Q: What does ωB97X-D3(BJ) give for Pt(CH2CHCH2)2 + N2H4 → Pt(CH2CHCH2)(NH2NH) + CH3CHCH2 (gas-phase protonolysis)?
A: The Pt–N internuclear separation for the new bond in the first-listed product is 2.03 Å, the Pt-N Mayer BO (bond formed, product 1) is 1.26, the charge on Pt in the first product from Hirshfeld population analysis is 0.23 e, the new H–C bond length in the second product is 1.10 Å and the H–C Mayer bond order in the second product (new bond) is 0.96.